Computed values

When Ba2BiCl (space group R-3m) is calculated with GGA-PBEsol, the stiffness matrix element C13 is 16.94 GPa, the stiffness matrix element C33 is 19.23 GPa, the stiffness matrix element C44 is 18.27 GPa, the isotropic Poisson ratio (VRH) is 0.259, the longitudinal wave velocity of the polycrystalline aggregate is 2.599 km s⁻¹ and the transverse sound velocity v<sub>t</sub> of the polycrystalline aggregate is 1.482 km s⁻¹. We ran GGA-PBEsol on SrPbSSe (space group R3m) and found that its stiffness matrix element C13 is 40.30 GPa, its stiffness matrix element C33 is 80.03 GPa, its stiffness matrix element C44 is 43.17 GPa, its isotropic Poisson ratio (VRH) is 0.264, its longitudinal wave velocity of the polycrystalline aggregate is 3.892 km s⁻¹ and its transverse sound velocity v<sub>t</sub> of the polycrystalline aggregate is 2.203 km s⁻¹. We ran r²SCAN on the gold cobalt sulfide AuCoS<sub>2</sub> (space group #166) and found that its stiffness matrix element C13 is 73.24 GPa, its stiffness matrix element C33 is 368.7 GPa, its stiffness matrix element C44 is 25.85 GPa, its isotropic Poisson ratio (VRH) is 0.318, its longitudinal wave velocity of the polycrystalline aggregate is 4.803 km s⁻¹ and its transverse sound velocity v<sub>t</sub> of the polycrystalline aggregate is 2.479 km s⁻¹. When Fe5Co3 (space group I4/mmm) is calculated with r²SCAN, the stiffness matrix element C13 is 146.0 GPa, the stiffness matrix element C33 is 314.5 GPa, the stiffness matrix element C44 is 147.8 GPa, the largest on-site spin moment is 2.957 μ_B, the isotropic Poisson ratio (VRH) is 0.255 and the longitudinal wave velocity of the polycrystalline aggregate is 6.631 km s⁻¹.